Computed values

According to HSE, orthorhombic BeGeP2 in Pna2_1 has a computed least direct gap of 1.75 eV, a computed band gap with spin-orbit coupling of 1.43 eV, a density of 3.43 g/cm³ and an energy above competing phases of 12 meV/atom. According to HSE, rhombohedral Ba8La6H32Se in R-3 has a computed least direct gap of 3.40 eV and a computed band gap with spin-orbit coupling of 3.40 eV. At the r²SCAN level, Mn3Fe7Ge6 in P-62m shows a density of 7.76 g/cm³, an energy above competing phases of 77 meV/atom, a cohesive energy of 4.14 eV/atom and a states at Fermi level of 0.54 per eV per atom. According to r²SCAN+rVV10, monoclinic Li4CdGe2Te3S4 in C2 has a computed band gap of 2.3 eV. At the r²SCAN level, Ca2Pt(OH)2S2 in C2/m shows a volume of 18 Å³ per atom. At the r²SCAN level, the monoclinic NaAg2Mg2Ga3S8 (101) surface in P2 shows a surface energy of 0.5 J/m². At the r²SCAN level, tetragonal MgTe2O5 in P4_2/nbc shows a bulk modulus of 58 GPa. According to HSE, tetragonal Cs2BaZn4Ga4Sb8O32 in P-4 has a computed band gap of 3.5 eV. According to r²SCAN, tetragonal NaBaZrSbO6 in P4_2/mmc has a density of 5.77 g/cm³, an energy above competing phases of 11 meV/atom and a cohesive energy of 5.52 eV/atom. According to PBE0, tetragonal BaY2AlO4N in I4/mcm has a net magnetic moment of 0.0 μB per atom. According to r²SCAN, tetragonal Ni4Th3O4 in I4/mmm has a formation energy of -2.2 eV per atom. At the r²SCAN level, O as a dilute alloying solute in rhombohedral Sc2Ti2N3 in R-3m shows a heat of solution of O on N's site of -6.86 eV, a heat of solution of O on N's site at saturation of 0.15 eV and a change of volume by one atom of O on N's site of -1.9 Å³. According to r²SCAN+rVV10, cubic NaBa4B3N6 in Im-3m has a formation energy of -1.2 eV per atom. According to HSE, monoclinic scandium oxyiodide in P2_1/c has a computed least direct gap of 3.25 eV, a computed band gap with spin-orbit coupling of 3.07 eV, a density of 4.19 g/cm³ and an energy above competing phases of -11 meV/atom. According to r²SCAN, rock-salt TaC in Fm-3m (face: (1 1 1)) has a share of the equilibrium shape on {111} of 0.0 %. At the a fit to the RPA's screening (on r²SCAN's bands) level, Ba3Lu2O5Cl2 in I4/mmm shows an inverse range of the screening of 1.36 Å⁻¹.